First-principles data

At the HSE06 on r²SCAN geometries level, an In atom (bonded to 6 O at 2.06 to 2.30 Å) in a-InGaZnO4 (cooling rate 3 K/ps) (non-defective cell, melt-quench realization 5) (remark: such values missed their lab check, which had only other elements; a learned potential made the glass) shows a quadrupole coupling C_Q of ¹¹⁵In of -178 MHz.